{"compound": "ordered Ga0.25Al0.75As", "space_group": "R3m", "system": "substitutional lead impurity at the aluminum site (PbAl) (site 4 of 6), 1 in 18", "method": "HSE06", "remark": "doubtful", "calculated maximum gap around the Fermi energy [eV]": 0.755, "total magnetic moment per cell [μB]": 1, "experimental value": "undoped Ga0.25Al0.75As (alloy, F-43m): band gap 2.0 eV (300 K, indirect, Schottky barrier photoresponse)"}
{"compound": "CoAuO2", "space_group": "P63/mmc", "method": "HSE06", "calculated maximum gap around the Fermi energy [eV]": 1.539, "calculated energy separation between the highest filled and lowest empty states [eV]": 1.539}
{"compound": "ordered Mg0.5Cd0.5S0.5Se0.5", "space_group": "P3m1", "system": "substitutional antimony impurity at the sulfur site (SbS) (next to 3 Cd and 1 Mg), 1 in 8", "method": "HSE06", "calculated maximum gap around the Fermi energy [eV]": 1.061, "calculated energy separation between the highest filled and lowest empty states [eV]": 0.000, "total magnetic moment per cell [μB]": 1, "maximum local spin moment [μB]": 0.438}
{"compound": "Rb2CrF5", "space_group": "P4/mmm", "system": "neutral F interstitial, 32-atom cell", "method": "WC", "calculated maximum gap around the Fermi energy [eV]": 1.427, "calculated energy separation between the highest filled and lowest empty states [eV]": 0.000}
{"compound": "Al5InN5P", "space_group": "Cm", "system": "neutral phosphorus-on-nitrogen antisite defect (PN) (site 4 of 5), 36-atom cell", "method": "B3LYP", "calculated maximum gap around the Fermi energy [eV]": 1.308, "calculated energy separation between the highest filled and lowest empty states [eV]": 1.308}
{"compound": "Ga3InBP5", "space_group": "R3m", "system": "substitutional tin impurity at the indium site (SnIn), 1 in 7", "method": "HSE06", "remark": "doubtful", "calculated maximum gap around the Fermi energy [eV]": 1.157}
{"compound": "Zn2CdMg3O6", "space_group": "C222", "system": "neutral zinc monovacancy (VZn), 48-atom cell", "method": "HSE06", "calculated maximum gap around the Fermi energy [eV]": 2.020, "calculated energy separation between the highest filled and lowest empty states [eV]": 0.509, "total magnetic moment per cell [μB]": 2, "maximum local spin moment [μB]": 0.614}
{"compound": "Ag2HgBr4", "space_group": "I-42m", "system": "Se substituting for Br, 1 in 20", "method": "DD-RSH-CAM", "remark": "doubtful", "calculated maximum gap around the Fermi energy [eV]": 2.208}
{"compound": "pyrite-type GeN2", "system": "substitutional carbon impurity at the germanium site (CGe), 1 in 16", "method": "HSE06", "calculated maximum gap around the Fermi energy [eV]": 1.677, "calculated energy separation between the highest filled and lowest empty states [eV]": 1.662}
{"compound": "Zn2CdS2Se", "space_group": "Cm", "system": "neutral cadmium monovacancy (VCd) (next to 3 S and 1 Se), 36-atom cell", "method": "HISS", "remark": "doubtful: the moment doesn't fit the electron count, so bands are partly filled on this k-mesh", "calculated maximum gap around the Fermi energy [eV]": 2.163, "calculated energy separation between the highest filled and lowest empty states [eV]": 0.000, "total magnetic moment per cell [μB]": 1, "maximum local spin moment [μB]": 0.235}
{"compound": "ZrSr6O8", "space_group": "Fm-3m", "method": "DD-RSH-CAM", "calculated maximum gap around the Fermi energy [eV]": 6.702, "calculated energy separation between the highest filled and lowest empty states [eV]": 6.702}
{"compound": "Ga6Al2N5P3", "space_group": "Pm", "system": "neutral Ga vacancy (site 2 of 6), 32-atom cell", "method": "r2SCAN+rVV10", "remark": "doubtful: the moment doesn't fit the electron count, so bands are partly filled on this k-mesh", "calculated maximum gap around the Fermi energy [eV]": 0.607, "calculated energy separation between the highest filled and lowest empty states [eV]": 0.000}